Computed values

r²SCAN+rVV10 predicts that Re$_2$OBr$_4$Cl$_2$ in #12 has a net magnetic moment of 0.00 μB/atom. r²SCAN0 predicts that boric oxide-II has a net magnetic moment of 0.00 μB/atom. DFT-r2SCAN predicts that Ba5Sb3 in P63/mcm has a net magnetic moment of 0.12 μB/atom. DFT-r2SCAN gives Ca$_2$YF$_7$ in #15 a net magnetic moment of 0.00 μB/atom. DFT-r2SCAN gives UNi$_2$B$_2$ in #51 a net magnetic moment of 0.00 μB/atom. r²SCAN+rVV10 gives PCl4 in Cm a net magnetic moment of 0.00 μB/atom. DFT-PBE gives LaTiO$_3$Se in #12 a net magnetic moment of 0.00 μB/atom. DFT-r2SCAN predicts that CsF$_4$ in #122 has a net magnetic moment of 0.00 μB/atom. HSE06+D3 predicts that K2PtBr4 in P4/mmm has a net magnetic moment of 0.00 μB/atom. DFT-r2SCAN gives Li$_3$ZnGe in #160 a net magnetic moment of 0.00 μB/atom. rev-vdW-DF2 gives pyrite-type magnesium ditelluride a net magnetic moment of 0.00 μB/atom. DFT-r2SCAN gives VMnB$_2$ in #26 a net magnetic moment of 0.52 μB/atom. DFT-r2SCAN gives Sr2B2O5 in P-1 a net magnetic moment of 0.00 μB/atom. r²SCAN+rVV10 gives AgCoF$_6$ in #2 a net magnetic moment of 0.00 μB/atom. r²SCAN+rVV10 gives Cs2BaBr4 in P-4 a net magnetic moment of 0.00 μB/atom. DFT-HSE06 gives CdHfO$_3$ (cadmium hafnate) in #161 a net magnetic moment of 0.00 μB/atom. r²SCAN+U predicts that Mg$_3$Mn$_2$VO$_6$ in #5 has a net magnetic moment of 0.58 μB/atom. r²SCAN+rVV10 gives Y3BiThSe5 in Cmmm a net magnetic moment of 0.00 μB/atom. DFT-PBE predicts that KSrMn2Sb4 in P4mm has a net magnetic moment of 0.00 μB/atom. r²SCAN+D3 predicts that Mg$_2$SI$_2$ in #156 has a net magnetic moment of 0.00 μB/atom. DFT-r2SCAN predicts that YIrAs in #62 has a net magnetic moment of 0.00 μB/atom. r²SCAN+rVV10 gives YCoCl$_6$ in #146 a net magnetic moment of 0.00 μB/atom. HSE06+D3 gives orthorhombic silicon(IV) sulfide in #72 a net magnetic moment of 0.00 μB/atom. r²SCAN+D4 predicts that C$_5$H$_8$O$_4$Se$_2$ in #1 has a net magnetic moment of 0.00 μB/atom. DFT-r2SCAN gives Ba$_2$Be$_2$HfO$_6$ in #12 a net magnetic moment of 0.00 μB/atom. DFT-r2SCAN predicts that V$_2$NF in #14 has a net magnetic moment of 0.00 μB/atom. DFT-r2SCAN predicts that Ca$_2$AuBi in #11 has a net magnetic moment of 0.00 μB/atom. DFT-r2SCAN predicts that TlBCl$_4$ in #114 has a net magnetic moment of 0.00 μB/atom. DFT-PBE predicts that CaFeAlTe$_4$ in #156 has a net magnetic moment of 0.00 μB/atom. r²SCANh predicts that PdAs$_2$O$_6$ (palladium(II) metaarsenate) in #162 has a net magnetic moment of 0.00 μB/atom. DFT-r2SCAN gives SrNi$_4$Si$_2$ in #140 a net magnetic moment of 0.00 μB/atom. DFT-r2SCAN predicts that Rb2AlHF4 in P4/mmm has a net magnetic moment of 0.00 μB/atom.